Simulation summary

* tetragonal HfZn2O4 (P4_322, tetragonal): r2SCAN shear elastic modulus 60 GPa, elastic modulus (E) 161 GPa
* orthorhombic GaNaK2As2 (Ibam, orthorhombic): r2SCAN magnetic moment 0.0 Bohr magnetons per atom
* tetragonal ZrOTe (P4/nmm, tetragonal): r²SCAN+rVV10 formation enthalpy -2.4 eV atom⁻¹
* monoclinic SnBa2S4 (P2_1/c, monoclinic): r²SCAN+rVV10 calculated band-gap energy 2.4 eV
* half-Heusler SnPtMn: PBEsol+DMFT at 600 K with a fixed double counting magnetic-ion contribution to the states at the poorer edge of the DMFT gap (0 if there is no gap or a wide band sets it) 0.00 %, average long-lived magnetic moment of the Mn atoms from DMFT 3.90 μB
* HfAsTe (Immm): r²SCAN+rVV10 magnetic moment 0.0 Bohr magnetons per atom
* tetragonal RhTiLa (P4/nmm, tetragonal): r2SCAN mass per unit volume 7.24 g/cm³, cohesive energy 5.27 eV atom⁻¹, electronic density of states at the Fermi level N(EF) 1.096 per eV per atom
* trigonal Mg3O5H4 (P-3m1, trigonal): r²SCAN+rVV10 shear elastic modulus 45 GPa, elastic modulus (E) 109 GPa
* dimorphite (As4S3) (Pnma): r²SCAN+rVV10 mass per unit volume 3.55 g/cm³, E_compound − E_competing phases 16 meV/atom, cohesive energy 3.19 eV atom⁻¹ [experimental value: density = 3.58 g/cm³ (dimorphite, measured density)]
* monoclinic MgAg2GeO4 (Pc, monoclinic): HSE06 calculated band-gap energy 2.2 eV
* rhombohedral Ir3Fe2 (R-3m, rhombohedral): r2SCAN mean atomic volume 14 A^3/atom
* orthorhombic ZnBa2Se3 (Pnma, orthorhombic): r²SCAN+rVV10 formation enthalpy -1.9 eV atom⁻¹
* double perovskite WNiSr2O6 (I4/m, tetragonal): r²SCANh magnetic moment 0.0 Bohr magnetons per atom
* trigonal Te (P3_121, trigonal), (10-10) slab: r²SCAN+rVV10 specific surface energy 0.2 J m-2
* Mn2FeNbO6 (R3): a learned potential, Reuss's bound at 300 K, on a structure that the potential relaxed and DFT didn't KR (300 K, MLIP) 163.5 GPa
* orthorhombic BaTe2O6 (Cmcm, orthorhombic): diffusion Monte Carlo on cohesion (with LDA's fixed nodes) diffusion Monte Carlo cohesive energy 4.05 eV atom⁻¹
* PbHf2C MAX phase: r2SCAN mass per unit volume 13.32 g/cm³, E_compound − E_competing phases -40 meV/atom, cohesive energy 6.51 eV atom⁻¹, electronic density of states at the Fermi level N(EF) 0.36 per eV per atom
* Mn3Pd5 (Cmmm): r2SCAN formation enthalpy -0.5 eV atom⁻¹
* orthorhombic AlNi2Th (Pmma, orthorhombic): r2SCAN magnetic moment 0.0 Bohr magnetons per atom
* orthorhombic SrGe6N8 (Imm2, orthorhombic): HSE06 calculated minimum direct band gap 4.54 eV
* monoclinic RhFeS4 (P2_1/c, monoclinic): r2SCAN maximum on-site magnetic moment 0.50 μB, magnetic polarization J 0.12 T, absolute spin polarisation at the Fermi level 72 %, FM stabilisation energy against the most favourable competing order 12 meV per magnetic atom
* cubic VHfF6 (Fm-3m, cubic): r²SCAN+U (remark: not an altermagnet) spin polarisation of the current along its most favourable direction 0.00 %, largest altermagnetic band splitting 0.00 eV, mean altermagnetic band splitting 0.000 eV
* orthorhombic RuCeB2 (Pnma, orthorhombic): the RPA on the volume (on r²SCAN's orbitals) equilibrium volume V0 within the random phase approximation (RPA) 12.77 A^3/atom
* orthorhombic ordered Rb0.5Li0.5PO3 (Fdd2, orthorhombic): G₀W₀@r²SCAN offset of the lowest direct bandgap above the fundamental bandgap in one-shot GW before excitonic corrections 0.00 eV